Simulation summary

Crystal & System & Method & Remark & Result \\
\hline
the aqueous cleavage of the In-O bond of In(OH)2(H2O)-OIn(OH)2(H2O) (a cluster model of In2O3) by H2SO4 & 3 further explicit waters, etchant at 1 mol/L, its parts already together, a path on which the metal first binds the new group & ωB97M-V/SMD//B3LYP-D4 & this method missed its lab check; includes the metal's uptake of water; the metal may hold too few waters; forms with a further bridge, which can be much lower, were left out & electronic energy of the reactant complex relative to the separated reactants -209.9 kJ/mol; electronic energy of the first transition state relative to the separated reactants (In-O forms) -198.1 kJ/mol; electronic energy of the first intermediate relative to the separated reactants (with the bond whole and a new group other than water on the metal) -241.0 kJ/mol; electronic energy of the second transition state relative to the separated reactants (2 H transfers) -184.2 kJ/mol; electronic energy of the second intermediate relative to the separated reactants (with the bond whole and a new group other than water on the metal) -195.1 kJ/mol; electronic energy of the third transition state relative to the separated reactants (In-O breaks) -177.1 kJ/mol \\
aqueous cleavage of the Zn-O bond of Zn(OH)(H2O)2-OZn(OH)(H2O)2 (a cluster model of an oxide of In, Ga, Zn or Sn, such as IGZO or ITO) by acid hydrolysis with H3O⁺ & 3 additional explicit water molecules, 1 M etchant, hydrolysis & ωB97M-V/SMD//B3LYP-D4 & this method missed its lab check; a structure keeps a stray imaginary mode; includes the metal's uptake of water; the metal may hold too few waters; forms with a further bridge, which can be much lower, were left out & electronic energy of the reactant complex relative to the separated reactants -131.3 kJ/mol \\
OH⁻-induced splitting of GeH3-SiH3 (SiGe model cluster) at its Ge–Si bond under aqueous conditions & explicit solvation by 3 extra waters, 1 molar etchant, direct channel, not via an adduct & ωB97M-V/SMD//B3LYP-D4 & this method missed its lab check & electronic energy of the reactant complex relative to the separated reactants -17.9 kJ/mol; electronic energy of the first transition state relative to the separated reactants (Ge-O forms and Ge-Si breaks) 57.7 kJ/mol; electronic energy of the intermediate relative to the separated reactants (with the bond broken and a new group on the center) 44.8 kJ/mol; electronic energy of the second transition state relative to the separated reactants (H transfer) 70.1 kJ/mol; electronic energy of the product complex relative to the separated reactants -22.1 kJ/mol \\
Ga–As bond scission in aqueous Ga(OH)2(H2O)-AsH2, a molecular model of GaAs, by H2O with the aid of NH3 & 3 additional explicit water molecules, 1 M etchant, hydrolysis & ωB97M-V/SMD//B3LYP-D4 & this method missed its lab check; includes the metal's uptake of water; the metal may hold too few waters & electronic energy of the reactant complex relative to the separated reactants -96.9 kJ/mol; electronic energy of the first transition state relative to the separated reactants (H transfer) 9.9 kJ/mol; electronic energy of the second transition state relative to the separated reactants (Ga-As breaks) -26.1 kJ/mol; electronic energy of the product complex relative to the separated reactants -76.2 kJ/mol \\
aqueous cleavage of the Si-C bond of Si(OH)3-CH2SiH3 (a cluster model of SiC or SiCO) by OH⁻ with N(CH3)4⁺ & extra explicit H2O: 3, etchant: 1 mol/L, preassociated, mechanism: associative & ωB97M-V/SMD//B3LYP-D4 & this method missed its lab check & electronic energy of the reactant complex relative to the separated reactants -87.0 kJ/mol; electronic energy of the first transition state relative to the separated reactants (Si-O forms) -28.5 kJ/mol; electronic energy of the intermediate relative to the separated reactants (adduct) -59.1 kJ/mol; electronic energy of the second transition state relative to the separated reactants (Si-C breaks and H transfer) 14.4 kJ/mol; electronic energy of the product complex relative to the separated reactants -158.9 kJ/mol \\
breaking of the germanium-germanium bond in Ge(GeH3)3-GeH3 (a molecular model of germanium) by liquid water & 3 additional explicit water molecules, pure water, direct pathway without an adduct & ωB97M-V/SMD//B3LYP-D4 & this method missed its lab check & electronic energy of the reactant complex relative to the separated reactants -25.9 kJ/mol; electronic energy of the first intermediate relative to the separated reactants (with the bond broken and a new group on the center) 129.0 kJ/mol; electronic energy of the second transition state relative to the separated reactants (H transfer) 130.1 kJ/mol; electronic energy of the second intermediate relative to the separated reactants (with the bond broken and a new group on the center) 129.0 kJ/mol; electronic energy of the third transition state relative to the separated reactants (H transfer) 129.6 kJ/mol; electronic energy of the product complex relative to the separated reactants 10.6 kJ/mol \\
OH⁻-induced splitting of Ge(SiH3)2F-SiH3 (SiGe model cluster) at its Ge–Si bond under aqueous conditions & 3 additional explicit water molecules, 1 M etchant, associative mechanism & ωB97M-V/SMD//B3LYP-D4 & this method missed its lab check & electronic energy of the reactant complex relative to the separated reactants -41.4 kJ/mol; electronic energy of the first transition state relative to the separated reactants (Ge-O forms and 2 H transfers) -31.0 kJ/mol; electronic energy of the first intermediate relative to the separated reactants (adduct) -81.6 kJ/mol; electronic energy of the second transition state relative to the separated reactants (Ge-Si breaks) 42.6 kJ/mol; electronic energy of the second intermediate relative to the separated reactants (with the bond broken and a new group on the center) 8.9 kJ/mol; electronic energy of the third transition state relative to the separated reactants (H transfer) 35.4 kJ/mol \\
the aqueous cleavage of the Si-Si bond of SiH(SiH3)(OH)-SiH3 (a cluster model of silicon) by HF2⁻ & 3 further explicit waters, etchant at 1 mol/L, associative path & ωB97M-V/SMD//B3LYP-D4 & this method missed its lab check & electronic energy of the reactant complex relative to the separated reactants -34.8 kJ/mol; electronic energy of the first transition state relative to the separated reactants (Si-F forms and 2 H transfers) -5.8 kJ/mol; electronic energy of the first intermediate relative to the separated reactants (adduct) -28.1 kJ/mol; electronic energy of the second transition state relative to the separated reactants (Si-Si breaks) -5.0 kJ/mol; electronic energy of the second intermediate relative to the separated reactants (with the bond broken and a new group on the center) -2.9 kJ/mol; electronic energy of the third transition state relative to the separated reactants (2 H transfers) 7.8 kJ/mol \\
OH⁻-induced splitting of Y(OH)2(H2O)-OY(OH)2(H2O) (Y2O3 model cluster) at its Y–O bond under aqueous conditions & 3 additional explicit water molecules, 1 M etchant, hydrolysis & ωB97M-V/SMD//B3LYP-D4 & this method missed its lab check; includes the metal's uptake of water; the metal may hold too few waters; forms with a further bridge, which can be much lower, were left out & electronic energy of the reactant complex relative to the separated reactants -176.5 kJ/mol; electronic energy of the transition state relative to the separated reactants (Y-O breaks) -134.7 kJ/mol; electronic energy of the product complex relative to the separated reactants -134.4 kJ/mol \\
aqueous-phase hydrolysis of the B-N linkage by H3O⁺ in the B(OH)2-NHSiH3 cluster representing SiBN & 3 additional explicit water molecules, 1 M etchant, associative mechanism & ωB97M-V/SMD//B3LYP-D4 & this method missed its lab check & electronic energy of the reactant complex relative to the separated reactants -35.5 kJ/mol; electronic energy of the first transition state relative to the separated reactants (B-O forms) -20.2 kJ/mol; electronic energy of the first intermediate relative to the separated reactants (adduct) -48.7 kJ/mol; electronic energy of the second transition state relative to the separated reactants (H transfer) -38.1 kJ/mol; electronic energy of the second intermediate relative to the separated reactants (adduct) -46.5 kJ/mol; electronic energy of the third transition state relative to the separated reactants (B-N breaks) -26.5 kJ/mol \\
aqueous cleavage of the Ga-O bond of [Ga(OH)3-OSi(OH)3]⁻ (a cluster model of a silicate of Ga) by water & +3 explicit H2O, pure H2O, hydrolysis & ωB97M-V/SMD//B3LYP-D4 & this method missed its lab check; includes the metal's uptake of water; the metal may hold too few waters; forms with a further bridge, which can be much lower, were left out & electronic energy of the reactant complex relative to the separated reactants -68.2 kJ/mol; electronic energy of the transition state relative to the separated reactants (Ga-O breaks) 9.1 kJ/mol; electronic energy of the product complex relative to the separated reactants -43.9 kJ/mol \\
cleavage of the In–O bond by HCl in water for the InF2(H2O)-OIn(OH)2(H2O) cluster model of In2O3 & microsolvated by 3 additional H2O, c(preassociated etchant) = 1 mol/L, entering ligand first adds to the metal center & ωB97M-V/SMD//B3LYP-D4 & this method missed its lab check; includes the metal's uptake of water; the metal may hold too few waters; forms with a further bridge, which can be much lower, were left out & electronic energy of the reactant complex relative to the separated reactants -193.3 kJ/mol; electronic energy of the first transition state relative to the separated reactants (In-Cl forms) -154.5 kJ/mol; electronic energy of the intermediate relative to the separated reactants (with the bond whole and a new group other than water on the metal) -208.8 kJ/mol; electronic energy of the second transition state relative to the separated reactants (In-O breaks) -155.7 kJ/mol; electronic energy of the product complex relative to the separated reactants -154.5 kJ/mol \\